SnPb5S2Se4 (C2/m) was studied in DFT-r2SCAN, where its ΔH_f equals -0.62 eV/atom. Rh3Ag2Sb (P-3m1) (-2.4% biaxial strain in the (0001) plane) was studied in DFT-r2SCAN, where its lowest optical phonon frequency at Γ (imaginary shown as negative) equals 85.38 1/cm. Within DD-r2SCANH, Ga2Sc2AlN5 (R3m) (at 6 GPa) is found to have a calculated energy band gap of 1.97 eV. LaScPt2Zn (I-4m2) (+1.5% biaxial strain in the (001) plane) was studied in PET-OMAD-S (machine-learned potential), where its lowest optical phonon frequency at Γ (imaginary shown as negative) equals 58.11 1/cm. Al2B4As3Sb3 (P3m1) was studied in DFT-r2SCAN (remark: doubtful: two programs disagree under PBEsol), where its lattice constant c equals 18.66 Å. Within DFT-r2SCAN, MgLu3O (Pm-3m) (+3% biaxial strain in the (111) plane) is found to have an a-axis length of 4.762 Å, a ρ_calc of 8.704 g cm⁻³, a mean nearest-neighbor separation of 2.569 Å, a smallest first-neighbour distance of lutetium of 2.381 Å, a longest Lu–X distance (X = first-shell neighbor) of 2.381 Å and a strain perpendicular to the (111) plane of -1.282 %. In2AlP3 (P63mc) was studied in DFT-r2SCAN (remark: without LO-TO splitting), where its maximum zone-center phonon frequency (no LO-TO splitting) equals 451 1/cm. Within DFT-PBEsol, Sr2TlTaO6 (C2/m) is found to have an ε(0) of 40.9. Within DFT-HSE06, Cd4SeTe3 (Pm) (-0.5% biaxial strain in the (001) plane) (remark: without LO-TO splitting) is found to have a maximum zone-center phonon frequency (no LO-TO splitting) of 172 1/cm. TiAgAl (P63/mmc) was studied in DFT-HSE06, where its stiffness matrix element C33 equals 196.1 GPa, its stiffness matrix element C44 equals 49.71 GPa, its Hill-averaged Poisson ratio equals 0.274, its longitudinal sound velocity v_l (polycrystalline) equals 5.778 km s⁻¹, its polycrystalline transverse sound velocity equals 3.223 km s⁻¹ and its Debye temperature from elastic constants equals 419.5 K. Within DFT-PBEsol, B2 CoFe (Pm-3m) (-1% biaxial strain in the (111) plane) is found to have a near-Fermi-level density of states (DOS, window half-width ≈ 0.2 eV) of 0.798 states/eV per atom, a ⟨v_F⟩ of 3.673 10⁵ m/s, a spin polarization ratio near the Fermi energy of -60.43 %, a largest atomic spin magnetic moment of 2.760 Bohr magnetons, a ΔE vs. the undeformed cell of 3.467 meV atom⁻¹ and a ⟨σ_∥⟩ (tension positive) of -5.012 GPa. When unstrained CoFe (CuZn type, Pm-3m) is measured, the ordered moment is 3 μB (for Fe, ordered state). Sc2Mn2Ni3Rh (Fmmm) was studied in DFT-r2SCAN, where its ΔH_f equals -0.48 eV/atom. Within DFT-r2SCAN, Cd2Zn3O5 (R3m) is found to have a ΔH_f of -1.39 eV/atom. Within SevenNet-l3i5+D3(BJ) (machine-learned potential), HgIn4As4Te (R3m) (remark: without LO-TO splitting) is found to have a maximum zone-center phonon frequency (no LO-TO splitting) of 206 1/cm. Within WC, CPb3 (P3m1) is found to have a ΔH_f of 0.84 eV/atom. Mg5Se2Te3 (I-4m2) was studied in DFT-PBEsol, where its lowest optical phonon frequency at Γ (imaginary shown as negative) equals 37.80 1/cm, its average high-frequency dielectric constant equals 5.362, its directionally averaged long-wavelength refractive index equals 2.316 and its birefringence (n_e − n_o) equals 0.004.